DFT results

[r²SCAN] Y2CoIn8 (space group P4/mmm, no. 123): nearest-neighbour Co–In distance = 2.70 Å, closest In–In contact distance = 2.86 Å, nearest-neighbour Y–In distance = 3.22 Å
[r²SCAN] CrNi2Cu (space group P4/mmm, no. 123): nearest-neighbour Ni–Cu distance = 2.49 Å, nearest-neighbour Cr–Ni distance = 2.52 Å
[r2SCAN+rVV10] Rb3HI2 (space group P-3m1): nearest-neighbour Rb–H distance = 3.19 Å, nearest-neighbour Rb–I distance = 3.60 Å
[r2SCAN+U] α-Co2P2O7 (space group P21/c): nearest-neighbour P–O distance = 1.50 Å, nearest-neighbour Co–O distance = 1.98 Å